the reaction Al(CH3CH(CH2)CH3)3* → Al(CH3CH(CH2)CH3)2* + CH3CH(CH2)CH3* on Al-terminated NiAl(100) | harmonic transition-state theory on r²SCAN+rVV10//rev-vdW-DF2 (remark: the same calculation in rev-vdW-DF2 missed its lab check on barriers) | log10(kf/s⁻¹) at 200 °C 11.8 | log10(kf/s⁻¹) at 300 °C 12.0 | log10(kf/s⁻¹) at 400 °C 12.1 | common logarithm of the rate constant of the back reaction in s⁻¹ per site, at 300 °C and unit coverages 2.2 | log10 of the reactive sticking coefficient at 300 °C 0.0